Computed values

α-quartz silicon dioxide (P3_221), tin incorporated on the silicon sublattice adjacent to the oxygen self-interstitial, charge +2, C1 symmetry, local vibrational mode: the only one, mainly a stretch of O-O by PBEsol at r²SCAN's lattice (remark: its lab check passed, but had no case like this) -> harmonic vibrational frequency 1402 1/cm
H/Si(100)-(2×1) at 1 ML coverage (one H on each dimerized Si), band of the antisymmetric C-H stretch of CH2 bonded to C and Si (mixed with the antisymmetric C-H stretch of CH2 bonded to two C; one mode per cell) at the reacting site after the step Si-H* + Si(nPr)Cl3 → Si-Si(nPr)Cl2* + HCl, 1.2 nm² cell by r²SCAN+rVV10 (remark: the product may have lower forms) -> harmonic frequency 3047 1/cm, 0→1 transition wavenumber (Morse oscillator estimate) 2917 1/cm, harmonic wavenumber with deuterium substituted for hydrogen 2255 1/cm